DFT results

AgO (P21/c) by DFT (r2SCAN) -> mass density 7.60 g/cm³, energy relative to the most stable decomposition products -34 meV atom⁻¹, cohesive energy 3.01 eV atom⁻¹; vs measured: density = 7.5 g/cm³ (298 K)
Ag<sub>2</sub>CdSiSeS<sub>3</sub> (Cm) by DFT (r2SCAN) -> mass density 4.79 g/cm³, energy relative to the most stable decomposition products 25 meV atom⁻¹, cohesive energy 3.38 eV atom⁻¹
Sm<sub>3</sub>Ga<sub>5</sub>O<sub>12</sub> garnet by hybrid DFT (HSE06) -> mass density 6.86 g/cm³, energy relative to the most stable decomposition products -51 meV atom⁻¹; vs measured: density = 6.857 g/cm³ (garnet, cubic, 293 K, X-ray)
CdGaON (Pna2<sub>1</sub>) by r2SCAN+rVV10 -> mass density 6.57 g/cm³, energy relative to the most stable decomposition products 76 meV atom⁻¹, cohesive energy 3.95 eV atom⁻¹
Ba<sub>3</sub>Au<sub>3</sub>Zn (C2/m) by DFT (r2SCAN) -> mass density 8.07 g/cm³, energy relative to the most stable decomposition products 13 meV atom⁻¹, cohesive energy 3.24 eV atom⁻¹, density of states at the Fermi level 0.66 per eV per atom
wurtzite zinc(II) oxide (P6<sub>3</sub>mc), spin-unpolarized by DFT (r2SCAN) -> mass density 5.72 g/cm³, cohesive energy 3.79 eV atom⁻¹; vs measured: ZnO (P63mc): cohesive energy = 3.78 eV per atom (printed per chemical bond, four bonds per atom pair); ZnO (zincite, P63mc): density = 5.606 g/cm³
Zr<sub>5</sub>Ir<sub>3</sub> (P6<sub>3</sub>/mcm) by DFT (r2SCAN) -> mass density 11.10 g/cm³, energy relative to the most stable decomposition products 10 meV atom⁻¹, cohesive energy 7.04 eV atom⁻¹, density of states at the Fermi level 0.83 per eV per atom
Cd<sub>2</sub>ZnS<sub>3</sub> (Imm2) by DFT (r2SCAN) -> mass density 4.60 g/cm³, energy relative to the most stable decomposition products 12 meV atom⁻¹, cohesive energy 2.92 eV atom⁻¹
rocksalt barium monoxide by r2SCAN+rVV10 -> mass density 6.05 g/cm³, cohesive energy 5.35 eV atom⁻¹; vs measured: density = 5.992 g/cm³, cohesive energy = 235 kcal/mol (rock salt)
Tb<sub>2</sub>In<sub>3</sub>Pb<sub>3</sub> (Pmmm) by r2SCAN+rVV10 -> mass density 10.22 g/cm³, energy relative to the most stable decomposition products 12 meV atom⁻¹, density of states at the Fermi level 0.40 per eV per atom
Hf3Ru4In (R-3m) by DFT (r2SCAN) -> mass density 13.14 g/cm³, energy relative to the most stable decomposition products 2 meV atom⁻¹, cohesive energy 6.55 eV atom⁻¹, density of states at the Fermi level 0.46 per eV per atom
Hg<sub>2</sub>ZnTe<sub>3</sub> (Cc) by r2SCAN+rVV10 -> mass density 7.28 g/cm³, energy relative to the most stable decomposition products 5 meV atom⁻¹, cohesive energy 2.06 eV atom⁻¹
InHf<sub>3</sub>N<sub>2</sub> (P6<sub>3</sub>/mmc) by DFT (r2SCAN) -> mass density 12.56 g/cm³, energy relative to the most stable decomposition products 27 meV atom⁻¹, cohesive energy 6.60 eV atom⁻¹, density of states at the Fermi level 0.36 per eV per atom
Nb7Pt (R-3m) by DFT (r2SCAN) -> mass density 9.99 g/cm³, energy relative to the most stable decomposition products 29 meV atom⁻¹, cohesive energy 6.53 eV atom⁻¹, density of states at the Fermi level 0.58 per eV per atom
Sc2Pt5Ga (Pbam) by DFT (r2SCAN) -> mass density 14.89 g/cm³, energy relative to the most stable decomposition products 4 meV atom⁻¹, cohesive energy 6.01 eV atom⁻¹, density of states at the Fermi level 0.52 per eV per atom
barium chromate(V) (Ba<sub>3</sub>Cr<sub>2</sub>O<sub>8</sub>) (R-3m) by DFT (r2SCAN) -> mass density 5.25 g/cm³, energy relative to the most stable decomposition products -35 meV atom⁻¹, cohesive energy 5.48 eV atom⁻¹; vs measured: density = 5.25 g/cm³ (hexagonal, 298 K)